Relaxed structures from a DFT study of a Ga vacancy near the interface of HfO2 on GaN(0001)

They can include metastable forms and reference structures, such as a clean host or a free molecule. Learned potentials proposed many of the starting structures, and made any amorphous part.

A periodic cell (Ga149H8Hf72N150O146, charge +2, net moment 1 μB), relaxed in HSE06:
525
Lattice="11.037 11.47 0 -11.92 11.47 0 0.3635 -0.1144 23.3649" pbc="T T T"
N 0.67 1.741 0.109
N -2.438 2.713 0.091
N -1.226 7.928 0.091
N -10.476 10.289 0.092
N 0.984 10.334 0.081
N -5.162 11.909 0.081
N 6.294 11.941 0.05
N -2.92 14.132 0.133
N -6.053 14.918 0.062
N 5.342 14.936 0.113
N -1.675 19.386 0.112
N -6.61 6.444 0.249
N 4.85 6.426 0.151
N -4.486 8.664 0.232
N 6.995 8.665 0.191
N -7.327 9.364 0.237
N 4.194 9.408 0.163
N 2.149 15.498 0.158
N -0.927 16.236 0.164
N 1.381 18.511 0.186
N -0.268 4.882 0.271
N -3.434 5.684 0.318
N 1.9 7.345 0.277
N -2.109 11.007 0.274
N 9.359 11.004 0.283
N 0.189 13.273 0.261
N -3.9 17.155 0.303
N -8.186 12.452 0.386
N 3.247 12.513 0.38
Ga -2.668 9.168 0.685
Ga 2.812 10.65 0.748
Ga 0.11 19.92 0.719
Ga -3.105 20.6 0.71
Ga -3.929 3.852 0.817
Ga 0.536 8.527 0.776
Ga 5.853 10.111 0.825
Ga -8.661 10.621 0.786
Ga -3.402 12.374 0.803
Ga 8.05 12.377 0.757
Ga -4.305 15.306 0.831
Ga -7.453 16.079 0.76
Ga 3.942 16.104 0.778
Ga -2.077 17.615 0.845
Ga -0.698 2.857 0.88
Ga -1.724 6.318 0.94
Ga -5.64 10.096 0.859
Ga -11.777 11.466 0.928
Ga -0.296 11.545 0.913
Ga -6.469 13.144 0.859
Ga 4.972 13.168 0.861
Ga -1.173 14.472 0.92
Ga 0.825 16.754 0.864
Ga -4.854 6.908 0.996
Ga 6.644 6.905 0.955
Ga 3.587 7.719 0.99
Ga -9.57 13.671 0.952
Ga 1.86 13.741 1.004
Ga 3.082 19.113 0.957
N 4.466 4.61 2.72
N -2.59 9.194 2.705
N 8.888 9.194 2.705
N 2.739 10.714 2.745
N 8.043 12.295 2.717
N 0.074 19.914 2.712
N -0.779 3.066 2.779
N -3.89 3.861 2.769
N -1.693 6.151 2.819
N 0.496 8.472 2.752
N -5.652 10.02 2.808
N 5.836 10.029 2.781
N -8.743 10.714 2.766
N -11.833 11.492 2.825
N -0.361 11.49 2.834
N -3.438 12.281 2.759
N -6.513 13.059 2.792
N 4.958 13.059 2.795
N -9.618 13.781 2.841
N -4.329 15.33 2.785
N 4.01 16.091 2.768
N 0.919 16.829 2.811
N -2.131 17.618 2.795
N 1.383 5.373 2.881
N -4.8 6.901 2.89
N 6.676 6.901 2.855
N -7.909 7.67 2.871
N 3.612 7.689 2.885
N 1.857 13.78 2.911
N -1.24 14.536 2.861
Ga -2.562 2.588 3.414
Ga 2.685 4.151 3.406
Ga -0.317 4.878 3.426
Ga 4.9 6.378 3.449
Ga 1.793 7.13 3.375
Ga -1.249 7.971 3.421
Ga -4.333 8.72 3.422
Ga 7.135 8.717 3.406
Ga -7.417 9.465 3.428
Ga 4.07 9.482 3.431
Ga -10.494 10.194 3.416
Ga 0.982 10.211 3.426
Ga -2.141 10.965 3.4
Ga 9.326 10.97 3.38
Ga -5.192 11.784 3.437
Ga 6.288 11.791 3.415
Ga -8.279 12.493 3.419
Ga 3.195 12.483 3.425
Ga -3.012 14.047 3.45
Ga -6.11 14.845 3.416
Ga 5.362 14.846 3.414
Ga -3.89 17.107 3.447
Ga 1.349 18.623 3.432
Ga -1.697 19.417 3.381
Ga 0.536 1.807 3.471
Ga -3.455 5.63 3.469
Ga -6.585 6.384 3.459
Ga 0.073 13.265 3.488
Ga 2.269 15.584 3.459
Ga -0.833 16.328 3.465
N 9.336 10.968 5.335
N -1.704 19.395 5.349
N 0.508 1.8 5.397
N -2.57 2.564 5.364
N 2.73 4.09 5.385
N -0.401 4.853 5.4
N -3.464 5.63 5.403
N -6.563 6.393 5.4
N 4.921 6.386 5.389
N 1.82 7.174 5.38
N -1.266 7.929 5.374
N -4.34 8.69 5.378
N 7.137 8.689 5.361
N -7.427 9.443 5.377
N 4.059 9.457 5.378
N -10.523 10.198 5.366
N 0.957 10.214 5.382
N -2.144 10.966 5.363
N -5.211 11.746 5.379
N 6.276 11.75 5.358
N -8.303 12.493 5.363
N 3.176 12.493 5.372
N 0.058 13.269 5.424
N -3.02 14.031 5.404
N -6.104 14.813 5.363
N 5.374 14.817 5.363
N 2.27 15.576 5.404
N -0.828 16.328 5.414
N -3.902 17.099 5.394
N 1.369 18.619 5.385
Ga 0.062 0.002 5.984
Ga 2.292 2.309 5.982
Ga -0.815 3.082 6.032
Ga -3.894 3.84 6.006
Ga 4.484 4.604 6.003
Ga 1.386 5.377 5.97
Ga -1.695 6.145 6.026
Ga -4.795 6.913 6.023
Ga 6.685 6.91 6.01
Ga -7.896 7.665 6.008
Ga 3.582 7.67 5.99
Ga 0.502 8.426 6.014
Ga -2.584 9.194 6.035
Ga 8.896 9.193 6.006
Ga -5.665 9.958 6.01
Ga 5.819 9.963 5.999
Ga -8.753 10.71 5.995
Ga 2.725 10.712 6.007
Ga -0.382 11.474 6.011
Ga -3.451 12.239 6.027
Ga 8.034 12.246 6
Ga -6.536 13.019 5.986
Ga 4.944 13.017 5.974
Ga 1.841 13.77 5.988
Ga -4.343 15.312 6.016
Ga 4.044 16.079 6.008
Ga 0.935 16.839 6.034
Ga -2.141 17.618 6.024
Ga 0.049 19.891 6.015
Ga -1.26 14.545 6.054
N 2.277 2.291 7.928
N 4.492 4.599 7.946
N 5.807 9.945 7.949
N -8.762 10.699 7.941
N 11.093 11.467 7.932
N -6.536 12.999 7.929
N 4.945 12.998 7.912
N 1.832 13.76 7.931
N 4.048 16.066 7.947
N -0.818 3.063 7.998
N -3.889 3.83 7.954
N 1.374 5.359 7.961
N -1.712 6.138 7.985
N -4.805 6.903 7.984
N 6.681 6.904 7.97
N 3.581 7.657 7.956
N 0.478 8.414 7.975
N -2.591 9.185 7.992
N 8.893 9.185 7.965
N -5.678 9.94 7.958
N 2.715 10.701 7.953
N -0.388 11.477 7.964
N -3.459 12.22 7.983
N 8.03 12.224 7.952
N -1.262 14.538 8.028
N -4.344 15.297 7.969
N 0.932 16.824 7.993
N -2.149 17.601 7.982
N 3.133 19.122 7.965
N 0.041 19.875 7.969
Ga 2.722 4.081 8.522
Ga -8.305 12.491 8.527
Ga 3.176 12.497 8.526
Ga 5.373 14.777 8.536
Ga 2.283 15.536 8.54
Ga 0.499 21.669 8.549
Ga 0.522 1.765 8.561
Ga -0.394 4.868 8.607
Ga -3.478 5.625 8.597
Ga 4.904 6.388 8.577
Ga 1.814 7.147 8.578
Ga -4.356 8.69 8.643
Ga 7.13 8.691 8.618
Ga -7.435 9.429 8.594
Ga 4.047 9.432 8.585
Ga 0.937 10.201 8.564
Ga -2.131 10.953 8.645
Ga 9.349 10.954 8.621
Ga -5.236 11.711 8.594
Ga 6.256 11.721 8.567
Ga 0.086 13.244 8.598
Ga -3.044 14.001 8.602
Ga 8.444 14 8.585
Ga -6.119 14.779 8.56
Ga -0.837 16.339 8.642
Ga -3.918 17.091 8.59
Ga 4.458 17.852 8.593
Ga 1.374 18.614 8.601
Ga -1.728 19.379 8.637
Ga -1.284 7.912 8.652
N 3.194 12.497 10.448
N 0.542 1.752 10.528
N 2.749 4.059 10.471
N 4.875 6.382 10.539
N 0.935 10.197 10.502
N -5.244 11.69 10.544
N 6.262 11.71 10.511
N -8.297 12.489 10.454
N -6.128 14.765 10.503
N 5.382 14.758 10.462
N 2.308 15.509 10.474
N -3.941 17.076 10.542
N 0.496 21.659 10.484
N -0.411 4.854 10.609
N -3.506 5.611 10.554
N 1.788 7.128 10.563
N -1.293 7.899 10.618
N -4.373 8.695 10.598
N 7.115 8.698 10.574
N -7.452 9.422 10.551
N 4.035 9.428 10.551
N -2.112 10.949 10.609
N 9.367 10.95 10.585
N 0.111 13.244 10.576
N -3.063 13.974 10.583
N 8.434 13.971 10.563
N 4.421 17.838 10.555
N 1.35 18.589 10.578
N -1.738 19.364 10.594
N -0.837 16.331 10.651
Ga 2.325 2.276 11.043
Ga -0.81 3.026 11.042
Ga 2.708 10.734 11.049
Ga 4.502 4.581 11.108
Ga 1.412 5.294 11.063
Ga -4.833 6.909 11.135
Ga 6.664 6.909 11.111
Ga 0.472 8.449 11.129
Ga -8.777 10.722 11.062
Ga 4.947 12.994 11.126
Ga 1.916 13.745 11.121
Ga -1.268 14.503 11.072
Ga -4.39 15.292 11.097
Ga 7.108 15.282 11.079
Ga 4.065 16.011 11.096
Ga 1.006 16.752 11.097
Ga 0.024 19.912 11.11
Ga 3.548 7.659 11.169
Ga 5.784 9.982 11.209
Ga -0.345 11.45 11.231
Ga 11.133 11.432 11.21
Ga -3.496 12.146 11.166
Ga 7.999 12.154 11.168
Ga -6.55 12.983 11.153
Ga 3.108 19.132 11.189
Ga -1.776 6.134 11.295
Ga -2.609 9.173 11.347
Ga 8.879 9.175 11.327
Ga -5.719 9.95 11.276
Ga -2.219 17.61 11.299
O 2.54 11.008 12.843
O -0.866 2.687 12.876
O 1.817 5.194 12.901
H -2.651 9.261 12.905
H 8.868 9.263 12.878
O -8.933 10.97 12.86
O 4.897 12.82 12.923
O -1.381 14.205 12.914
O 4.285 15.656 12.918
O 1.553 16.69 12.921
O 2.363 2.402 12.953
O -5.134 6.88 12.97
O 6.392 6.881 12.95
O 0.678 8.567 13.023
O -6.627 12.844 12.957
O 2.042 13.825 13.027
O -4.452 15.221 12.986
O 7.11 15.197 12.977
O -7.264 15.914 13.016
O 0.191 20.021 12.987
O -2.104 6.205 13.097
O 3.402 7.763 13.066
O -5.854 9.931 13.148
O 5.701 10.036 13.09
O -11.562 11.416 13.085
O -0.072 11.496 13.098
O -3.646 12.051 13.088
O 7.883 12.07 13.109
O -2.605 17.708 13.091
O 2.921 19.307 13.08
Hf 1.525 6.968 13.907
Hf -3.17 13.925 13.876
Hf 8.401 13.937 13.88
Hf 1.076 18.44 13.896
Hf 0.59 1.74 13.999
Hf 5.242 8.214 14.016
Hf 0.182 13.342 13.979
Hf 3.034 3.973 14.101
Hf 3.476 12.332 14.109
Hf 5.865 16.549 14.079
Hf -6.36 8.008 14.181
Hf -7.926 12.138 14.199
Hf -5.604 16.617 14.164
Hf -10.197 10.091 14.307
Hf 1.277 10.194 14.299
Hf 2.796 15.727 14.286
Hf -4.554 10.999 14.626
O 4.164 17.457 14.619
Hf 6.982 11.05 14.663
O -0.461 17.373 14.744
O -0.019 6.013 14.919
O 4.907 6.385 14.919
O 6.991 8.952 14.857
Hf -2.104 6.055 15.021
O -4.698 8.953 15.01
Hf -2.442 17.533 15.004
O -2.093 3.951 15.092
O -8.325 10.285 15.148
O -9.944 12.175 15.098
O -2.769 15.455 15.074
O 1.355 3.243 15.236
O 3.083 10.527 15.172
O 1.347 12.237 15.178
O 0.999 14.836 15.151
O -1.004 1.569 15.276
O 2.528 5.632 15.323
O -1.469 13.133 15.336
O -4.118 6.217 15.424
O -7.984 13.923 15.377
O 1.929 17.274 15.446
O 5.186 11.897 15.45
O -4.136 13.109 15.526
O 3.475 13.974 15.463
O 1.007 19.663 15.471
O 1.682 8.1 15.555
O -6.313 11.77 15.569
O 7.415 13.182 15.569
O -4.392 17.63 15.646
O -0.159 9.968 15.674
O -5.803 15.427 15.745
O 5.686 15.464 15.777
O -0.514 21.561 15.792
O 4.476 8.607 15.931
O -2.948 10.623 15.875
O 8.615 10.621 15.872
O -7.14 8.259 16.149
O -1.898 7.79 16.181
O -2.182 19.301 16.244
Hf 0.802 4.867 16.416
Hf 0.241 16.315 16.387
Hf 3.646 6.924 16.483
Hf 7.864 8.719 16.619
Hf -1.147 11.466 16.649
Hf 10.28 11.519 16.648
Hf -3.633 8.77 16.683
Hf -5.823 13.614 16.695
Hf 5.429 13.65 16.689
Hf 4.26 10.512 16.821
Hf -2.34 2.918 16.932
Hf -7.282 10.239 16.891
Hf -2.456 14.423 16.888
Hf 0.016 8.4 17.036
O 6.336 10.13 17.022
Hf -9.337 13.538 16.976
Hf 1.93 13.59 17.047
O -1.897 16.539 16.974
Hf 2.649 18.42 16.986
O -2.493 5.11 17.105
Hf -0.387 19.973 17.148
O -5.273 10.063 17.195
O 4.879 5.554 17.268
O 4.241 17.197 17.335
O 2.387 4.145 17.436
O -0.393 14.695 17.422
O 1.944 15.751 17.411
O 0.827 1.243 17.475
O -0.387 3.701 17.545
Hf -4.659 5.289 17.489
Hf -5.062 16.768 17.491
O 0.136 6.343 17.622
O 0.406 12.359 17.644
O -4.312 14.79 17.631
O 0.183 17.961 17.611
O -8.341 11.895 17.709
O 2.973 11.896 17.691
O 6.91 14.602 17.751
O 1.672 20.218 17.831
O -4.442 7.311 17.901
O 6.95 7.394 17.898
O -2.103 12.733 18.031
O 9.369 12.735 18.027
O 1.572 8.901 18.093
O -1.009 9.938 18.06
O -7.473 14.243 18.098
O 3.907 14.175 18.078
O 5.419 12.097 18.206
O -1.228 21.587 18.193
O -5.777 12.337 18.389
O 3.117 6.694 18.488
O 4.382 9.498 18.615
O 8.193 9.479 18.643
O -3.362 9.452 18.723
Hf 3.822 4.717 18.785
Hf -1.434 5.414 18.78
Hf 3.359 16.083 18.833
O -7.075 9.714 18.884
Hf -1.532 17.104 18.904
O -3.528 17.154 18.945
Hf 0.028 2.19 19.115
Hf 6.311 10.385 19.084
O 2.614 18.051 19.084
Hf -5.123 10.457 19.206
Hf -0.403 13.528 19.198
O 5.358 16.144 19.232
O -1.646 19.101 19.183
O -3.359 5.535 19.327
O -1.515 7.39 19.314
O 1.666 13.997 19.341
O 2.095 2.552 19.411
O -6.124 16.292 19.408
O -1.652 3.426 19.519
Hf 2.831 8.567 19.5
Hf 3.738 12.505 19.584
Hf -7.51 12.64 19.565
O -1.675 15.166 19.572
Hf -8.627 8.719 19.708
Hf -4 19.012 19.738
Hf -3.648 7.493 19.804
Hf -1.821 10.264 19.903
Hf 9.611 10.427 19.895
O 2.521 10.396 20.343
O -9.216 10.491 20.308
O 7.816 11.519 20.324
O -0.53 11.815 20.33
O -0.146 0.608 20.375
O 6.359 8.78 20.381
O -3.552 11.505 20.44
O -5.109 8.834 20.489
O 5.174 11.345 20.614
O -6.216 11.493 20.747
O 4.954 13.818 20.707
O 3.187 4.688 20.806
O 1.272 7.275 20.758
O -6.358 13.981 20.761
O 0.855 19.167 20.846
O -0.125 9.513 20.929
O 0.926 16.353 20.892
O 3.485 16.078 20.996
O -2.935 20.229 21.035
O 3.951 7.616 21.093
O -2.477 8.706 21.137
Hf 5.63 15.78 21.129
O -1.81 17.317 21.1
O -0.766 21.274 21.145
O 0.207 3.129 21.154
O -1.321 5.582 21.2
O -7.533 7.778 21.191
O 7.34 14.596 21.244
O -3.827 14.746 21.205
Hf -5.478 15.78 21.216
O -4.726 6.367 21.326
Hf -0.724 7.624 21.271
O 2.414 12.719 21.316
O -8.912 12.752 21.337
O -0.308 14.099 21.297
O -4.969 17.881 21.274
Hf -1.125 19.27 21.327
Hf 1.102 11.065 21.446
Hf 6.505 12.614 21.393
Hf 2.169 3.055 21.501
Hf -1.747 3.676 21.476
Hf -10.456 11.241 21.536
Hf -4.789 12.677 21.474
Hf 2.162 17.748 21.519
Hf 1.609 14.586 21.605
Hf -1.799 15.335 21.675
Hf 2.591 6.418 21.887
Hf -5.768 7.981 22.14
Hf 5.723 7.977 22.07
H 9.792 10.88 22.635
H -1.725 10.97 22.626
H -3.185 5.79 22.692
H -7.9 12.418 22.735
H 3.496 12.489 22.733
H -3.61 17.27 22.674
N 0.925 5.036 22.87
O 3.242 3.643 23.346
